Q: What does transition-state theory on optB88-vdW//r²SCAN+rVV10 give for the reaction Ru(EtCp)2 → C14H17Ru* + H* (by C-H scission; Ru(EtCp)2 = bis(ethylcyclopentadienyl)ruthenium) at a full inhibitor layer of 1-hexene (bound by BuCHCH2 → C6H11* + ½ H2; 2.7 per nm²), less one molecule per cell, on clean copper (111) surface (1.48 nm² cell, gas at 10 Pa) (remark: not checked against measurements; an unconfirmed saddle; with estimated vibrations)?
A: The Arrhenius activation energy Ea with the adsorbed state as initial state, T = 250 °C is 1.31 eV, the log10 of the rate constant from the adsorbed state in s⁻¹ at 250 °C is 1.3, the log10(k_−1/s⁻¹) for the reverse step at 250 °C is 5.2 and the log10 of the reaction probability at 250 °C is -4.4.

Q: What does transition-state theory on rev-vdW-DF2//r²SCAN+rVV10 give for the reaction O-H* + MoO2Cl2 → O-MoO2Cl* + HCl at a full inhibitor layer of bis(dimethylamino)dimethylsilane (bound by SiMe2(NMe2)2 + H* → SiC4H12N* + C2H7N; 1.7 per nm²), less one molecule per cell, on amorphous HfO2 with 6.7 OH per nm² (1.19 nm² cell, gas at 10 Pa) (remark: not checked against measurements; a lower path may exist; from a constrained structure, not a true saddle; includes a rearrangement of the surface; one patch of a glass that a learned potential made; the top may be a constrained point on the way into the layer; with estimated vibrations)?
A: The Arrhenius activation energy Ea with the adsorbed state as initial state, T = 400 °C is 0.77 eV, the log10 of the rate constant from the adsorbed state in s⁻¹ at 400 °C is 7.4, the log10(k_−1/s⁻¹) for the reverse step at 400 °C is 9.2 and the log10 of the reaction probability at 400 °C is -1.6.

Task: estimate the transition-state theory on r²SCAN+rVV10 result for the reaction O-H* + Ru(EtCp)2 → O-Ru(EtCp)* + EtCpH (Ru(EtCp)2 = bis(ethylcyclopentadienyl)ruthenium) at a full inhibitor layer of 3-hexyne (bound by hexyne + H* → C6H11*; 3.1 per nm²) on TiN(111) ending in a complete oxygen layer at the would-be nitrogen sites, with every third O atom bonded to H (1.62 nm² cell, gas at 10 Pa) (remark: not checked against measurements; from a constrained structure, not a true saddle; with estimated vibrations).
Answer: Arrhenius activation energy Ea with the adsorbed state as initial state, T = 250 °C 5.16 eV, log10 of the attempt frequency for reaction from the adsorbed state in s⁻¹ at 250 °C 13.5, log10 of the rate constant from the adsorbed state in s⁻¹ at 250 °C -36.2 and log10 of the reaction probability at 250 °C -49.3

Q: What does transition-state theory on r²SCAN+rVV10 give for the reaction C7H18NSi* + H2O → SiMe3(NEt2) + OH* at a full inhibitor layer of (diethylamino)trimethylsilane (bound by SiMe3(NEt2) → SiC7H18N* + ½ H2; 2.0 per nm²) on clean tungsten (110) surface (1.48 nm² cell, gas at 10 Pa) (remark: this method missed its lab check on layers' densities and losses)?
A: The Arrhenius activation energy Ea with the adsorbed state as initial state, T = 250 °C is 1.00 eV, the log10 of the attempt frequency for reaction from the adsorbed state in s⁻¹ at 250 °C is 13.1, the log10 of the rate constant from the adsorbed state in s⁻¹ at 250 °C is 3.4, the log10(k_−1/s⁻¹) for the reverse step at 250 °C is -3.6, the Arrhenius activation energy of the gaseous product's desorption step, 250 °C is 0.81 eV and the log10 A (s⁻¹) for desorption of the gaseous product at 250 °C is 18.0.